1. La2TaN3O [Immm], (100) surface, 4.0 Å film: HISS VBM depth below vacuum 3.67 eV
2. (110)-oriented monoclinic AlSc2Y2N5 surface [#12], t_film = 12.1 Å: HSE06 VBM depth below vacuum 3.34 eV
3. (11-20)-oriented trigonal Al2In2NP3 surface [#156], t_film = 7.7 Å: r2SCAN VBM depth below vacuum 5.62 eV
4. (010)-oriented orthorhombic HgCd2S2Se surface [#44], t_film = 8.4 Å: PBEsol VBM depth below vacuum 5.61 eV
5. Sr2FeTaO6, (010) film, about 11 Å thick: HISS (remark: not the ground state) VBM depth below vacuum 7.06 eV
6. Pb2SBr2 [Cmcm], sheet, 2 layers: LDA VBM depth below vacuum 5.29 eV
7. CuNiC4N4, nanosheet: optB88-vdW VBM depth below vacuum 6.40 eV
8. (110)-oriented monoclinic PtNi2F8 surface [#12], t_film = 10.8 Å: HISS (remark: not the ground state) VBM depth below vacuum 9.09 eV
9. GeSi3 [I-42d], (110) surface, 3.9 Å film, hydrogen-capped: LDA VBM depth below vacuum 5.15 eV
10. (110)-oriented orthorhombic Ba4P2O surface [#64], t_film = 16.2 Å: HISS+SOC VBM depth below vacuum 2.89 eV
11. monoclinic BiSb3S2Te4 [#6], nanosheet, 2 monolayers: rev-vdW-DF2 (remark: doubtful) VBM depth below vacuum 5.02 eV
12. (110)-oriented monoclinic HfMg2O4 surface [#12], t_film = 12.6 Å: HSE06 VBM depth below vacuum 6.61 eV